We ran r2SCAN+rVV10 on the etch step (*Si)2(*SiH)Si• + BCl3(g) → (*Si)2(*SiH)SiCl + BCl2(g) (the dangling bond taking Cl from BCl3) on (2×1)-reconstructed Si(100) surface with each dimer atom capped by a single H (1.18 nm² supercell) and found that its zero-point correction to the activation barrier (from the adsorbed state) is -0.03 eV, its zero-point correction to the transition-state energy (relative to the separated reactants) is -0.03 eV, its zero-point correction to the adsorption energy before reaction is 0 eV and its zero-point correction to the reaction energy (from the separated reactants to the separated products) is -0.04 eV.
We ran r2SCAN+rVV10 on a wurtzite-phase AlN(0001) layer between two silver (001) contacts held at the same potential (single-domain slab with 8 cation planes, fcc silver strained to fit it, atomically abrupt interfaces, plane 1 at the tail end of the polarization vector) (remark: not checked against measurements; the electrode is strained by up to 7.0%; an electrode reconstructed) and found that its density of states at the Fermi level in cation plane 1 is 0.0030 per eV per cation, its density of states at the Fermi level in cation plane 2 is 0.0012 per eV per cation, its density of states at the Fermi level in cation plane 3 is 9.2e-05 per eV per cation, its density of states at the Fermi level in cation plane 4 is 1e-05 per eV per cation, its density of states at the Fermi level in cation plane 5 is 6.6e-05 per eV per cation and its density of states at the Fermi level in cation plane 6 is 0.00026 per eV per cation.
When an In atom (bonded to 5 O; 3.19 Å from the defect) at interstitial H (charge -1; as H on metal; nearest metals In at 1.9 Å, Zn at 2.0 Å, In at 2.2 Å, In at 3.2 Å and In at 3.2 Å) in amorphous ternary oxide containing indium and zinc in a mole ratio of 1 to 2 is calculated with LAK on r2SCAN geometries (remark: such values missed their lab check, which had only other elements; a learned potential made the glass; usually not the lowest form at this charge), the quadrupole coupling C_Q of ¹¹⁵In is -277 MHz.
When the reaction Ge-H* + Zr(NMe2)4 → Ge-Zr(NMe2)3* + HNMe2 (ligand exchange on a hydrogen-ended surface) on Ge(100)-2×1 with both atoms of every dimer capped by a single H (surface cell area 1.28 nm²) is calculated with ωB97M-V//r2SCAN+rVV10 (remark: not checked against measurements), the adsorption energy before reaction (negative if bound) is -0.82 eV, the reaction energy (from the separated reactants to the separated products) is -0.58 eV, the reaction energy (from the separated reactants to the adsorbed products, before desorption) is -1.09 eV and the desorption energy of the gaseous product is 0.50 eV.
We ran BEEF-vdW on rev-vdW-DF2 geometries on an ordered monolayer of the carboxylic acid C13H10O2 (R-COOH → RCOO* + ½ H2, R = biphenyl-4-yl) on pristine (100) facet of Cu (3.94 molecules/nm², 2 per cell) (remark: this kind of calculation missed its lab check; such changes were mostly too negative) and found that its change in work function on coating is -1.26 eV.
We ran HISS on interstitial H near the interface of amorphous ZrO2 on amorphous Al2O3 (4.2 Å into the amorphous ZrO2 from interface 2, bonded to 1 O at charge +1, bonded to 2 Zr at charge -2, Fermi level at the VBM of amorphous ZrO2, against H2 molecules) (remark: one site in one model; not checked against measurements) and found that its formation energy (charge +1) is -3.62 eV, its formation energy (charge -1) is 4.65 eV and its formation energy (charge -2) is 10.17 eV.
We ran DFT (r2SCAN) on the Mg_Hf-Si_Hf complex in orthorhombic HfO₂ in Pca2₁ (charge -2, C1 symmetry, local vibrational mode: the highest of 2, mainly a stretch of O-Si) (remark: its lab check passed, but had no case like this; the structure may be metastable in r2SCAN) and found that its harmonic wavenumber is 843 cm-1, its harmonic wavenumber (³⁰Si in place of ²⁸Si at the defect's Si) is 838 cm-1 and its harmonic wavenumber (¹⁸O in place of ¹⁶O at an O 1.68 Å from the defect's Si) is 812 cm-1.
When Ca on Ga's site next to Sc on Ga's site in wurtzite GaN in P63mc (charge 0, spin 1/2, about C1 symmetry, nucleus: Ca with 4 N at 2.19 to 2.25 Å, part of the defect, 2.25 Å from the atom with the most spin) is calculated with PBEsol on HSE06 geometries (remark: the isotropic part lacks core polarization), the isotropic ⁴³Ca hyperfine coupling a is 3.81 MHz and the axial ⁴³Ca hyperfine coupling b (A∥ = a + 2b) is -5.04 MHz.
When ring-opening of surface-bound cyclo[C(CH)CHCHCHCH] into CHCHCHCHCCH* on the hafnium/nitrogen-terminated (100) facet of HfN is calculated with harmonic transition-state theory on RPBE//rev-vdW-DF2, the log10 of the forward rate constant in s⁻¹ (200 °C) is -2.3, the log10 of the forward rate constant in s⁻¹ (300 °C) is 0.5, the log10 of the forward rate constant in s⁻¹ (400 °C) is 2.5 and the log10 of the backward rate constant in s⁻¹ (300 °C) is 5.8.
When the reaction N-TaCl4* + N2H4 → N-TaCl3(NHNH2)* + HCl (co-reactant's ligand exchange; following N-H* + TaCl5 → N-TaCl4* + HCl; the grafted Ta is bonded to one N of the surface; one surface proton has also moved) on β-Si₃N₄(0001) slab with 6.0 NH₂ and 6.0 NH surface sites per nm² (1.50 nm² surface cell) is calculated with RPBE//r2SCAN+rVV10 (remark: not checked against measurements; other bonds change too), the reaction energy (from the separated reactants to the separated products) is 1.21 eV, the reaction energy (from the separated reactants to the adsorbed products, before desorption) is 0.81 eV and the desorption energy of the gaseous product is 0.40 eV.
When the 4-cation-layer free-standing (110) slab of α-PbO₂-structured GeO₂ (Pbcn) (planes indexed using lattice constants 4.3, 5.3, 4.8 Å, after adsorption of 2 H₂O on each face of the 33 Å² cell) is calculated with r2SCAN on r2SCAN+rVV10 geometries (remark: not checked against measurements; sensitive to the arrangement of H), the magnitude of the difference between its faces' vacuum levels is 0.00 eV.
We ran RPBE on r2SCAN geometries on Ti migration by the vacancy mechanism in RhAl in Pm-3m (on Rh's site, paired with a vacancy of Rh) (remark: not checked against measurements) and found that its solute-vacancy binding energy (positive if they attract) is 0.15 eV.
When Li impurity in cubic RuSi in Pm3̄m (chemical-potential range limited by precipitation of the pure elements or by vacancies forming spontaneously, without other compounds as competing phases) is calculated with optB86b-vdW on r2SCAN geometries (remark: not checked against measurements), the equilibrium activation energy of diffusion as an interstitial, from its most stable site (Ru-rich) is 6.46 eV and the equilibrium activation energy of diffusion as an interstitial, from its most stable site (Si-rich) is 5.86 eV.
When the Tc_Si defect in alpha-quartz SiO₂ in P3₂21 (charge +1, spin 1, about C2 symmetry, nucleus: O with 2 Si at 1.60 to 1.62 Å, 3.53 Å from the atom with the most spin, mean of 2 alike) is calculated with r2SCAN on HSE06 geometries (remark: in a test radical the isotropic part was over 25% off the all-electron value), the isotropic ¹⁷O hyperfine coupling a is -0.67 MHz and the axial ¹⁷O hyperfine coupling b (A∥ = a + 2b) is -0.33 MHz.
We ran RPBE on r2SCAN geometries on Y migration by the vacancy mechanism in ZrC in Fm-3m (on Zr's site, paired with a vacancy of Zr, rich limits set by the pure elements or spontaneous vacancies, ignoring other compounds) (remark: the same calculation in r2SCAN missed its lab check; a lower path may be missing; diffusion in real samples may be far faster) and found that its activation energy of diffusion with equilibrium vacancies (Zr-rich) is 10.69 eV and its activation energy of diffusion with equilibrium vacancies (C-rich) is 9.81 eV.
When a C atom (bonded to 3 H and C; one of 2 alike) of intact adsorbed HNEt2 on pristine (0001) facet of α-phase Al₂O₃ (surface coverage 0.73 nm⁻²) is calculated with r2SCAN ΔSCF on r2SCAN+rVV10 geometries, the core-level C 1s binding energy (from the vacuum level of the adsorbate-free surface, calibrated to one measured line) is 290.22 eV.